Computed values

Within DFT (r2SCAN), NaTl2InF6 (Fm-3m) is found to have an n-type DOS effective mass of 1.3 m₀, an electron effective density of states (Nc) at 300 K of 3.6e+19 cm^-3, an energy separation to the next conduction band of 1.16 eV, a hole effective mass mp* of 2.1 m₀, a hole density-of-states effective mass of 16 m₀ and a valence-band effective DOS at 300 K of 1.7e+21 cm^-3.
ZnSnGe2O6 (C2/c) was studied in DFT (r2SCAN), where its n-type DOS effective mass equals 2.0 m₀, its electron effective density of states (Nc) at 300 K equals 7.2e+19 cm^-3, its energy separation to the next conduction band equals 0.77 eV, its hole effective mass mp* equals 3.1 m₀, its hole density-of-states effective mass equals 3.2 m₀ and its valence-band effective DOS at 300 K equals 1.4e+20 cm^-3.
Within r2SCAN+rVV10, CsLaS2 (R-3m) is found to have an n-type DOS effective mass of 1.4 m₀, an electron effective density of states (Nc) at 300 K of 4e+19 cm^-3, an energy separation to the next conduction band of 1.34 eV, a hole effective mass mp* of 1.6 m₀, a hole density-of-states effective mass of 5.6 m₀ and a valence-band effective DOS at 300 K of 3.3e+20 cm^-3.
Rb3RhF6 (C2/m) was studied in DFT (r2SCAN), where its n-type DOS effective mass equals 11 m₀, its electron effective density of states (Nc) at 300 K equals 9.3e+20 cm^-3, its energy separation to the next conduction band equals 0.00 eV, its hole density-of-states effective mass equals 41 m₀, its valence-band effective DOS at 300 K equals 6.7e+21 cm^-3 and its energy separation between the two highest valence bands equals 0.00 eV.